Calculated properties

Formula	Space group	Method	Result
AuAgScY	P4mm, #99	r²SCAN	electric field gradient V_zz at Ag -0.86 ×10²¹ V/m²; EFG asymmetry parameter η at the Ag site 0.00
AgCeNSe	P4/nmm, #129	r²SCAN	electric field gradient V_zz at Ag -1.62 ×10²¹ V/m²; EFG asymmetry parameter η at the Ag site 0.00; electric field gradient V_zz at Ce 15.9 ×10²¹ V/m²; EFG asymmetry parameter η at the Ce site 0.00; electric field gradient V_zz at N 0.45 ×10²¹ V/m²; EFG asymmetry parameter η at the N site 0.00